Calculated properties

When SnFeAgSe4 in #74 (ε_biax = +1% in the (001) plane) is calculated with HSE, the maximum local spin moment is 1.376 μB.